First-principles data

Q: What does AMSET without the carriers' screening of phonons (r2SCAN's bands fitted to HSE06's, with spin-orbit coupling) give for trigonal Rb₂Na₂Sn₂Sb₂BrCl (space group P3̄m1)?
A: The share of polar phonons in the pure crystal's scattering of electrons at 600 K is 86 %, the ratio of the best axis's peak power factor with electrons at 600 K by AMSET to the worst axis's at that doping is 58.2, the peak power factor with electrons at 600 K by AMSET along the best axis is 31.8 μW/(cm K²), the conductivity with 10¹⁹ electrons per cm³ at 600 K by AMSET is 45 S/cm and the mobility with 10¹⁹ electrons per cm³ at 600 K by AMSET is 28 cm²/(V s).

Task: estimate the r2SCAN+rVV10 result for rhombohedral Sr₃Sn₄S₅ (space group R3̄m).
Answer: density 4.03 g/cm³, energy above competing phases 94 meV/atom and cohesive energy 4.25 eV/atom

Task: estimate the PBEsol, Reuss's bound at 300 K result for cubic Mg₄B₆O₁₃ (space group I4̄3m).
Answer: Reuss bulk modulus at 300 K by PBEsol 168.3 GPa

Task: estimate the r2SCAN+rVV10 result for zincblende indium phosphide (temperature: 300).
Answer: lattice thermal conductivity in its best direction at 300 K by the Boltzmann equation in r2SCAN 70.42 W/(m K), mean lattice thermal conductivity with one isotope of each element at 300 K by the Boltzmann equation in r2SCAN 71.12 W/(m K), share of the heat-carrying phonons' scattering that is by four-phonon collisions at 300 K by the Boltzmann equation in r2SCAN 34.0 %, free path beyond which half of the heat is carried at 300 K by the Boltzmann equation in r2SCAN 737.6 nm, lattice thermal conductivity along a at 300 K by the Boltzmann equation in r2SCAN 70.42 W/(m K) and lattice thermal conductivity along b at 300 K by the Boltzmann equation in r2SCAN 70.42 W/(m K)
Experimentally, InP (F-43m) has a thermal conductivity of 0.7 W/(cm K) (zincblende, 300 K).

Q: What does r2SCAN+D4 give for rhombohedral Pt₆SbAsTe₂ (space group R3m)?
A: The formation energy is -0.30 eV/atom.

Task: estimate the r2SCAN+rVV10 result for CdIn5S8 (space group F-43m).
Answer: theoretical band gap 0.00 eV

Task: estimate the DFT (r2SCAN) result for CaHf2N3 (space group C2/m).
Answer: formation energy -1.84 eV/atom

Task: estimate the GLLB-SC result for triclinic BP₇O₁₀N₆ (space group P1).
Answer: theoretical excess of the least direct gap over the band gap in GLLB-SC 0.22 eV